Simulation summary

| formula | space group | theory | mean Bader charge (Cm) [e] | mean Bader charge (H) [e] | mean Bader charge (Po) [e] |
|---|---|---|---|---|---|
| CmHPo | P-6m2 | r2SCAN meta-GGA | 1.59 | -0.61 | -0.98 |